DFT results

* Sn2Sc2Te5 (P-3m1): HSE calculated minimum direct band gap 0.883 eV
* orthorhombic ZrPtGe (Pnma, orthorhombic), +1% biaxial strain in the (001) plane: AM05 N(E) within ~0.4 eV of EF 0.308 states/eV per atom
* orthorhombic HgZn₄S₃Se₂ (Imm2, orthorhombic): Stillinger-Weber (force field) Voigt–Reuss–Hill shear modulus 27.49 GPa, isotropic Young's modulus in the Voigt–Reuss–Hill (VRH) scheme 73.56 GPa, ν (Hill average) 0.338, isotropic aggregate VP 4.567 km s⁻¹, transverse sound velocity vt of the polycrystalline aggregate 2.259 km s⁻¹, Debye temperature (elastic) 269.1 K
* tetragonal LiMgAu₈Zn₂Ga₄ (I4/mmm, tetragonal): r²SCAN atomic volume 16 Å³/atom
* cubic CsRbCdNiF₆ (F4̄3m, cubic), no spin: AM05 (remark: doubtful: it includes the strain energy of another functional's geometry) ΔE relative to the ferromagnetic (FM) start 777.9 meV per Ni atom
* rhombohedral NiCr₂SnO₆ (R3, rhombohedral): r²SCAN atomic volume 10 Å³/atom
* orthorhombic Fe₂Ni (Immm, orthorhombic), +2% biaxial strain in the (010) plane: r²SCAN (remark: doubtful: it relaxed to a cell whose proportions differ from the given one's by over 8%) atomic volume 12 Å³/atom
* SnPt2Se6 (C2/m), +0.5% uniaxial strain along [010]: DFT-LDA reciprocal of the direction-averaged inverse hole effective mass 0.407 m0
* CaMg5Se6 (C2/m), +1.6% biaxial strain in the (100) plane: HSE electron band mass 0.34 m0
* monoclinic ordered Sn₀.₂₅Ge₀.₇₅O₂ (C2/m, monoclinic): r²SCAN calculated minimum direct band gap 2.037 eV
* tetragonal ScPdAs₂ (P4/nmm, tetragonal): HSE atomic volume 18 Å³/atom
* monoclinic Rh₂Co (C2/m, monoclinic), +1.5% uniaxial strain along [010]: GGA-PBEsol N(E) within ~0.2 eV of EF 1.415 states/eV per atom, spin polarization around the Fermi energy 11.78 %, maximum site-projected spin moment 1.857 Bohr magnetons, E(ε) − E(0) 2.950 meV per atom, uniaxial stress (tension positive) 4.955 GPa
* orthorhombic SnSSe (Ima2, orthorhombic), Ima2 order with 57% unlike pairs: PBEsol+D3(BJ) total energy minus that of the Ima2 configuration in which 71% of pairs are unlike -1.606 meV per atom
* YCuHf2N4 (Cmcm): GAM (remark: doubtful: it includes the strain energy of another functional's geometry) ΔHf -0.7 eV atom⁻¹
* trigonal MnSnCl₆ (P312, trigonal): GGA-PBEsol (remark: not the ground state) C44 20.24 GPa, maximum site-projected spin moment 4.337 Bohr magnetons, ν (Hill average) 0.282, isotropic aggregate VP 4.184 km s⁻¹, transverse sound velocity vt of the polycrystalline aggregate 2.306 km s⁻¹, Debye temperature (elastic) 269.8 K
* orthorhombic Hg₃GeS₂Se₂ (Cmmm, orthorhombic), on the lattice of Pb3GeS2Se2: r²SCAN N(E) within ~0.2 eV of EF 0.335 states/eV per atom